tetragonal P42/nmc phase of Hf₀.₅Zr₀.₅O₂ with Sr on 3.12% of the cation sublattice, 1.56% of O sites vacant for charge compensation and a further 3.12% vacant without compensation, relaxed lattice parameters and positions (zero stress), one Zr₁₆Hf₁₅SrO₆₁ SQS, no configurational averaging by r²SCAN+rVV10 (remark: the tetragonal cell is distorted, and is tetragonal only on average) -> average Bader charge per Sr atom 1.60 e, average Bader charge per Hf atom 2.73 e, average Bader charge per Zr atom 2.55 e, average Bader charge per O atom -1.37 e